Ga7ScN8 in #8, hole carriers by HSE06 + spin-orbit coupling => thermopower S with 1e+18 carriers/cm³ at 600 K 745 uV/K, thermopower S with 1e+19 carriers/cm³ at 600 K 547 uV/K, thermopower S with 1e+20 carriers/cm³ at 600 K 351 uV/K, thermopower S with 1e+21 carriers/cm³ at 600 K 170 uV/K
Ta2BiO6F in #74, CB electrons by r²SCAN + spin-orbit coupling => thermopower S with 1e+18 carriers/cm³ at 600 K -596 uV/K, thermopower S with 1e+19 carriers/cm³ at 600 K -400 uV/K, thermopower S with 1e+20 carriers/cm³ at 600 K -222 uV/K, thermopower S with 1e+21 carriers/cm³ at 600 K -105 uV/K
GaAlO2 in R-3m, electrons by r²SCAN + spin-orbit coupling (remark: The undoped crystal's own electrons and holes change the coefficient by 10 μV/K or more up to 10²⁰ per cm³ at 300 K, up to 10²⁰ at 600 K and up to 10²⁰ at 900 K, and the second set's often at heavier doping and lower temperature too. Those values, of which some even have their sign reversed, hang on the overlap, and on giving electrons and holes the same relaxation time. r2SCAN can close a real gap. HSE06 gives these bands a gap of 0.08 eV) => thermopower S with 1e+18 carriers/cm³ at 600 K 55 uV/K, thermopower S with 1e+19 carriers/cm³ at 600 K 48 uV/K, thermopower S with 1e+20 carriers/cm³ at 600 K -44 uV/K, thermopower S with 1e+21 carriers/cm³ at 600 K -89 uV/K
Mg2Ti3O8 in P63mc, electrons by r²SCAN + spin-orbit coupling => thermopower S with 1e+18 carriers/cm³ at 600 K -809 uV/K, thermopower S with 1e+19 carriers/cm³ at 600 K -611 uV/K, thermopower S with 1e+20 carriers/cm³ at 600 K -412 uV/K, thermopower S with 1e+21 carriers/cm³ at 600 K -215 uV/K
PdS2 in #12, CB electrons by r²SCAN + spin-orbit coupling (remark: The undoped crystal's own electrons and holes change the coefficient by 10 μV/K or more up to 10¹⁹ per cm³ at 300 K, up to 10²⁰ at 600 K and up to 10²⁰ at 900 K, and the second set's often at heavier doping and lower temperature too. Those values hang on the gap, and on giving electrons and holes the same relaxation time. r2SCAN usually makes a gap too narrow. HSE06 gives these bands a gap of 0.84 eV) => thermopower S with 1e+18 carriers/cm³ at 600 K -76 uV/K, thermopower S with 1e+19 carriers/cm³ at 600 K -123 uV/K, thermopower S with 1e+20 carriers/cm³ at 600 K -234 uV/K, thermopower S with 1e+21 carriers/cm³ at 600 K -112 uV/K
NiZr2P2 in #194, hole carriers by r²SCAN + spin-orbit coupling (remark: The undoped crystal's own electrons and holes change the coefficient by 10 μV/K or more up to 10²¹ per cm³ at 300 K, up to 10²¹ at 600 K and up to 10²¹ at 900 K, and the second set's often at heavier doping and lower temperature too. Those values, of which some even have their sign reversed, hang on the overlap, and on giving electrons and holes the same relaxation time. r2SCAN can close a real gap. HSE06 gives these bands no gap) => thermopower S with 1e+18 carriers/cm³ at 600 K -23 uV/K, thermopower S with 1e+19 carriers/cm³ at 600 K -22 uV/K, thermopower S with 1e+20 carriers/cm³ at 600 K -21 uV/K, thermopower S with 1e+21 carriers/cm³ at 600 K -2 uV/K
SnAg2SrSe2S2 in #5, hole carriers by r²SCAN + spin-orbit coupling (remark: The undoped crystal's own electrons and holes change the coefficient by 10 μV/K or more up to 10¹⁸ per cm³ at 600 K and up to 10¹⁹ at 900 K, and the second set's often at heavier doping and lower temperature too. Those values hang on the gap, and on giving electrons and holes the same relaxation time. r2SCAN usually makes a gap too narrow. HSE06 gives these bands a gap of 0.83 eV) => thermopower S with 1e+18 carriers/cm³ at 600 K 287 uV/K, thermopower S with 1e+19 carriers/cm³ at 600 K 282 uV/K, thermopower S with 1e+20 carriers/cm³ at 600 K 116 uV/K
MgHgS2 in Cm, holes by HSE06 + spin-orbit coupling => thermopower S with 1e+18 carriers/cm³ at 600 K 652 uV/K, thermopower S with 1e+19 carriers/cm³ at 600 K 455 uV/K, thermopower S with 1e+20 carriers/cm³ at 600 K 265 uV/K, thermopower S with 1e+21 carriers/cm³ at 600 K 119 uV/K